At the HSE06 on r2SCAN geometries level, InP (F-43m) with Hg replacing 3.12% of the In atoms (6.1×10²⁰ cm⁻³) (regular array of uncharged dopant atoms, r2SCAN+rVV10-optimized cell of the undoped host, spin-orbit effects omitted) (remark: this method missed its lab check) shows a rise of the absorption edge (undoped host with as many holes in rigid bands) of 0.337 eV, an optical effective mass (undoped host with as many holes in rigid bands) of 0.496 m_e and a unscreened plasma energy (undoped host with as many holes in rigid bands) of 1.31 eV. According to rev-vdW-DF2, the reaction Zr(CH3)Cp2* → ZrCp2* + CH3* on Si-terminated ZrSi2(021) (axes c < a < b) (remark: this method missed its lab check) has an activation barrier from the adsorbed reactant of 0.59 eV. At the DFT-r2SCAN level, the recoil ejection of H from the surface of H-modified Cu(111) (9.1 H nm⁻² added to the bare surface) (outermost H atom with 3 H-Cu bonds to the surface, recoil along the outward surface normal, 0.66 nm² cell, 0 K) shows a mean length of its H-Cu bonds to the surface (before the kick) of 1.73 Å, a Bader charge of the kicked H (before the kick) of -0.26 e and a mean Bader charge of the Cu bonded to it (before the kick) of 0.17 e. According to HISS, F on O's site in amorphous InGaZnO4 of low density (4.75 g/cm³) (at an O site originally bonded to In at 2.11 Å, In at 2.14 Å, In at 2.26 Å) (remark: a learned potential made the glass; not checked against measurements; one site in one model) has a Fermi level, counted upwards from the conduction band minimum, at which the ion takes two electrons and parts into a neutral O vacancy and a distant ion (charge +1) of -0.04 eV. At the DFT-HSE06 level, Al on Si's site next to Al on Si's site in 4H-SiC (P63mc) (in its lowest form at each charge) (remark: not checked against measurements) shows a lowest principal value of the elastic dipole (positive if it expands the crystal) (charge -1, Fermi level at the valence band top) of 2.1 eV, a middle principal value of the elastic dipole (positive if it expands the crystal) (charge -1, Fermi level at the valence band top) of 13.2 eV and a highest principal value of the elastic dipole (positive if it expands the crystal) (charge -1, Fermi level at the valence band top) of 16.7 eV. At the r2SCAN on HSE06 geometries level, a defect pair of Ta at the Hf position and Sr at the Hf position in monoclinic hafnia (charge 0, spin 1/2, about C1 symmetry, nucleus: O with 2 Hf at 2.03 to 2.09 Å, 1 O at 2.08 Å and 1 Sr at 2.37 Å, with the most spin) (remark: in a test radical the isotropic part was over 25% off the all-electron value) shows an isotropic ¹⁷O hyperfine coupling a of -82.0 MHz and an axial ¹⁷O hyperfine coupling b (A∥ = a + 2b) of -85.3 MHz. At the HSE06 ΔSCF on r2SCAN+rVV10 geometries level, a Ni atom (in C5H5Ni; bonded to 5 C, and to O of the surface) of the adsorbed product of the step O-H* + NiCp2 → O-Ni(C5H5)* + CpH on α-cristobalite SiO2(101) surface with 4.9 single silanol groups per nm² (adsorbed at a surface density of 0.61 × 10¹⁴ per cm²) (remark: not checked against measurements; the product may have lower forms; less sure, as electrons probably drifted into a level that the hole pulls down; about the mean of a spin-split line; functionals disagree widely; less sure for a transition metal in a compound) shows a core-level Ni 2p3/2 binding-energy shift (relative to Ni bonded to 4 C in gaseous Ni(CO)4) of -0.22 eV. According to optB88-vdW//rev-vdW-DF2, the bond-breaking step SiH3SiH2SiH2* → SiH3SiH2* + SiH2* on the Mo/Si-terminated (110) slab of tetragonal MoSi2 (remark: the same calculation in rev-vdW-DF2 missed its lab check; a bond is so stretched that an adsorbate may be little more than its pieces) has an activation barrier from the adsorbed reactant of 0.39 eV. At the DD-PBE0 on HSE06 geometries level, a defect pair of the N self-interstitial and the N self-interstitial in wurtzite aluminum nitride (charge -1, spin 1/2, about C1 symmetry, nucleus: Al with 5 N at 1.90 to 2.00 Å, 1.91 Å from the atom with the most spin) (remark: the sign means little, as η is near 1) shows a quadrupole coupling eQVzz/h of ²⁷Al of -9.74 MHz. According to HSE06 on r2SCAN geometries, a Ga atom (bonded to 4 O; 2.10 Å from the defect) at an O vacancy (charge +2; the missing O was bonded to 1 Ga and 3 Zn; nearest metals Ga at 2.1 Å, Zn at 2.3 Å, Zn at 2.4 Å, Zn at 2.5 Å and Zn at 3.2 Å) in amorphous Ga-Zn oxide (Ga:Zn = 1:2) (remark: such values missed their lab check; a learned potential made the glass) has a quadrupole coupling C_Q of ⁷¹Ga of 30.5 MHz. At the DFT-r2SCAN level, an In atom (with a share of the trapped electrons; neighbours O at 2.13, 2.23, 2.25 and 2.27 Å; nearest metal Zn at 2.78 Å; 1.54 Å from the defect) at an O vacancy with one H 2.2 Å away (charge -1; as H on metal; the missing O was bonded to 2 In and 2 Ga; the metals nearest to the vacant site are In at 1.5 Å, Zn at 1.7 Å, In at 2.3 Å, Ga at 2.8 Å and Ga at 3.7 Å) in amorphous In-Ga-Zn oxide (In:Ga:Zn = 4:2:3) (remark: a learned potential made the glass; metals trap two of the electrons, and in HSE06 such forms are almost never as stable as charge +1) shows a gain of s electrons in the atom's sphere (relative to the same atom without the defect) of 0.10. At the DFT-r2SCAN level, a defect pair of H in an interstitial position and W at the Hf position in ordered Hf0.5Zr0.5O2 (Pc, no. 7) (N↑ − N↓ equivalent to 1 μB at q = 0 and 2 μB at q = -1, higher-lying local minimum at q = 0) (remark: such values missed their lab check) shows a relaxation energy (charge 0, from the geometry of charge -1) of 1.01 eV, a Huang Rhys factor (charge 0, from the geometry of charge -1) of 23, an effective phonon energy (charge 0, along the 0/-1 configuration coordinate) of 37 meV, a relaxation energy (charge -1, from the geometry of charge 0) of 0.99 eV, a Huang Rhys factor (charge -1, from the geometry of charge 0) of 23 and an effective phonon energy (charge -1, along the 0/-1 configuration coordinate) of 35 meV. At the HISS level, a defect pair of substitutional Pt and substitutional B in diamond cubic silicon (Fd-3m, no. 227) (M_tot = 0 μ_B at q = +1, M_tot = 1 μ_B at q = 0) (remark: such barriers missed their lab check, and real ones can be far lower) shows a Marcus capture barrier (electron capture at charge +1) of 2.37 eV, a classical capture barrier from the configuration-coordinate curves (hole capture at charge 0) of 0.28 eV and a Marcus capture barrier (hole capture at charge 0) of 0.17 eV. At the r2SCAN with a full core hole level, an O atom (of a hydroxyl; neighbours Zn at 1.94 Å (which has 4 O), Zn at 2.08 Å (4 O), Zn at 2.12 Å (4 O); H at 0.967 Å; 0.97 Å from the defect) at interstitial H (charge +1; as a hydroxyl; nearest metals Zn at 2.4 Å, Zn at 2.6 Å, Zn at 2.6 Å, Zn at 2.6 Å and Zn at 2.7 Å) in amorphous ternary oxide containing gallium and zinc in a mole ratio of 1 to 5 (1 eV broadening applied, energy calibrant: measured ZnO peak) (remark: such values missed their lab check; a learned potential made the glass) shows an onset of the O K-edge absorption (where the cross-section reaches 0.25 Mb) of 533.58 eV, a centroid of the O K-edge absorption (over 528 to 548 eV) of 539.50 eV, a peak energy of the O K-edge absorption (1st of 3 peaks) of 535.2 eV, a peak energy of the O K-edge absorption (2nd of 3 peaks) of 537.9 eV and a peak energy of the O K-edge absorption (3rd of 3 peaks) of 544.9 eV. According to r2SCAN+rVV10, WSe2 (tungsten diselenide) (P6_3/mmc, no. 194) (polytype 2H, shear plane (0001), shear direction [2-1-10], other σ_ij = 0) has a shear modulus (at small strain) of 15.9 GPa. According to DFT-r2SCAN, an O atom (bonded to 4 In; 3.44 Å from the defect) at an O vacancy (charge 0; the missing O was bonded to 4 In; nearest metals In at 1.7 Å, In at 2.3 Å, In at 2.6 Å, In at 2.7 Å and Ga at 2.9 Å) in amorphous ternary oxide containing indium and gallium in a mole ratio of 3 to 1 (remark: not checked against measurements; a learned potential made the glass; it may ionize in a larger cell; with the core hole its sign may differ) has an initial-state O 1s binding-energy shift (relative to its element's mean in the defect-free film) of 0.07 eV and an initial-state O 1s binding-energy shift (relative to the same atom without the defect) of -0.06 eV. At the DFT-HSE06 level, a defect pair of Zn at the Ga position and Ti at the Ga position in monoclinic gallium(III) oxide (charge +1, spin 1/2, on the Ga site with 4 O at a mean 1.84 Å and the Ga site with 6 O at a mean 2.00 Å, about C1 symmetry, nucleus: O with 3 Ga at 1.87 to 2.01 Å, 2.43 Å from the atom with the most spin) shows an isotropic ¹⁷O hyperfine coupling a of -47.6 MHz, an axial ¹⁷O hyperfine coupling b (A∥ = a + 2b) of -36.9 MHz, a quadrupole coupling eQVzz/h of ¹⁷O of 1.49 MHz, a field-gradient asymmetry η of 0.05, a net spin on the atom (in its Voronoi cell) of 0.217 electrons and a net s spin on the atom (in its PAW sphere) of 0.007 electrons. According to DFT-HSE06, a defect pair of Cl at the O position and C at the O position in corundum (aluminum oxide) (charge 0, spin 1/2, about C1 symmetry, nucleus: Al with 5 O at 1.89 to 2.06 Å and 1 C at 1.91 Å, 1.91 Å from the atom with the most spin) (remark: the isotropic part lacks core polarization) has a principal ²⁷Al hyperfine value (smallest in size) of -11.1 MHz, a principal ²⁷Al hyperfine value (middle in size) of -19.2 MHz and a principal ²⁷Al hyperfine value (largest in size) of -19.5 MHz. At the rev-vdW-DF2 on r2SCAN+rVV10 geometries level, one Y atom on free-standing monolayer 1H-MoTe2 with O in place of one Te of the upper face (remark: not checked against measurements; a trap on the path costs more to leave; from below, a trap on the path costs more to leave; assumes that the spin changes freely) shows a barrier to pass through the sheet from where it lands (from above) of 2.28 eV and a barrier to pass through the sheet from where it lands (from below) of 0.55 eV. At the r2SCAN+rVV10 level, the ligand transfer O* + CCl4 → O-CCl3* + Cl*, which hands Cl to a top Y atom (originally bonded to 5 O) on clean Y2O3(111) surface of the bixbyite phase (1.94 nm² supercell) (remark: the ligand ends on another atom) shows a zero-point correction to the reaction energy (from the separated reactants to the product) of 0.04 eV. According to DFT-PBEsol, the perovskite polymorph of GdScO3 ((110) film, 0% epitaxial strain, P-1 structure) (remark: not checked against measurements) has a lowest zone-center optical phonon (20-atom cell, no LO-TO splitting) of 80 cm-1 and a highest zone-center optical phonon (20-atom cell, no LO-TO splitting) of 664 cm-1. At the rev-vdW-DF2 level, SiH4 on Co/Si-terminated CoSi(100) with 13.7 preadsorbed Si atoms per nm² (supercell area of 1.17 nm²) shows a Si-H bond length within the adsorbate of 1.49 Å. At the DFT-r2SCAN level, an O atom (bonded to 2 In and 2 Zn; 3.41 Å from the defect) at an O vacancy (charge 0; the missing O was bonded to 2 Ga and 1 Zn; nearest metals Zn at 1.6 Å, Ga at 1.7 Å, Ga at 2.3 Å, Ga at 2.8 Å and Zn at 3.7 Å) in amorphous In-Ga-Zn-O (In:Ga:Zn = 1:2:1) (remark: not checked against measurements; a learned potential made the glass; with the core hole its sign may differ) shows an initial-state O 1s binding-energy shift (relative to its element's mean in the defect-free film) of -0.54 eV and an initial-state O 1s binding-energy shift (relative to the same atom without the defect) of -0.14 eV. At the r2SCAN+rVV10 level, a 3-atom Co cluster on bare hexagonal La2O3(0001) (lowest form found, unreacted with the surface) (remark: this method missed its lab check; the reference is hcp Co, though this method puts fcc lower) shows an energy per atom relative to the bulk metal of 2.02 eV. At the RPBE-D3//r2SCAN+rVV10 level, SiH3(NiPr2) on unpassivated GaN(10-10) (coverage 1.01 per nm², reacted: split into SiC6H16N (on Ga and N) and H (on Ga), 1 Si-H bond opened) (remark: not checked against measurements; other products may be lower) shows a reactive adsorption energy from the gas (negative if exothermic) of -2.81 eV. At the r2SCAN on HSE06 geometries level, a defect pair of F at the O position and Cl at the O position in m-zirconium dioxide (charge +1, spin 1/2, on the O site with 3 Zr at a mean 2.09 Å and the O site with 3 Zr at a mean 2.09 Å, about C1 symmetry, nucleus: F with 3 Zr at 2.17 to 2.30 Å, part of the defect, 2.3 Å from the atom with the most spin) shows a net spin on the atom (in its Voronoi cell) of 0.034 electrons. At the rev-vdW-DF2 level, MeOH adsorbed on bare Ru(10-10) (coverage 1.09 per nm², intact) shows a shortest bond from adsorbate O to surface Ru of 2.22 Å. At the r2SCAN on HSE06 geometries level, Cu at the B position in c-boron nitride (charge -1, spin 1/2, about Cs symmetry, nucleus: B with 4 N at 1.51 to 1.59 Å, 2.58 Å from the atom with the most spin, mean of 2 alike, the higher in isotropic coupling's size of 2 such) (remark: in a test radical the isotropic part was over 25% off the all-electron value) shows an isotropic ¹¹B hyperfine coupling a of -4.66 MHz and an axial ¹¹B hyperfine coupling b (A∥ = a + 2b) of 0.98 MHz. At the r2SCAN-D4/SMD//B3LYP-D4 level, Cd-S bond breaking by acid hydrolysis (H3O⁺, aqueous) in the Cd(OH)(H2O)2-SH cluster model of CdS (1 M etchant, +3 explicit H2O, hydrolytic cleavage) (remark: this method missed its lab check; the metal has fewer neighbors than in many solids, so may react far more easily than its film; the metal may hold too few waters; ωB97M-V's barriers on metals are below measured ones) shows a Gibbs energy barrier at 25 °C (largest rise from the reactants or any minimum reached first) of 52.3 kJ/mol and a log10 of the Eyring rate per bond in s⁻¹ (25 °C, 1 mol/L of etchant) of 3.6. According to HSE06 on r2SCAN geometries, an In atom (neighbours O at 2.06, 2.12, 2.14, 2.21 and 2.28 Å; nearest metal Ga at 3.01 Å; 2.59 Å from the defect) at an O vacancy holding one H (charge 0; as H on metal; the missing O was bonded to 3 In and 1 Zn; nearest metals Zn at 2.3 Å, In at 2.3 Å, In at 2.3 Å, In at 2.6 Å and In at 3.0 Å) in amorphous In-Ga-Zn oxide (In:Ga:Zn = 1:3:6) (remark: not checked against measurements; a learned potential made the glass; it may ionize in a larger cell; this method's Ga and In couplings were 30 to 70% too small in two measured radicals; the isotropic part lacks core polarization; this form is never the stable one in HSE06) has an isotropic ¹¹⁵In hyperfine coupling of 423 MHz, a principal ¹¹⁵In hyperfine value (smallest in size) of 416 MHz, a principal ¹¹⁵In hyperfine value (middle in size) of 418 MHz and a principal ¹¹⁵In hyperfine value (largest in size) of 434 MHz. At the RPBE level, one W adatom on the Pt(111) surface biaxially compressed by 3% (remark: the same calculation in r2SCAN+rVV10 missed its lab check on metal adatoms) shows an adsorption energy from the free atom (negative if bound) of -5.324 eV. According to DFT-r2SCAN, a free-standing 1.69 nm thick (111) film of HfN (Fm-3m) (13 atomic layers, both faces Hf-terminated, 300 K, current along [1-21]) (remark: not checked against measurements; magnetic here, unlike the bulk, perhaps spuriously; functionals differ widely on its moments) has a ballistic conductance per width of 13.5 G₀/nm, a ballistic conductance per cross-sectional area of 0.617 ×10¹⁵ S/m², a ratio to the bulk's ballistic conductance per area of 0.533, a ratio to the bulk's conductivity (at the same constant relaxation time) of 0.286 and a share of the ballistic conductance in the majority spin channel of 45 %.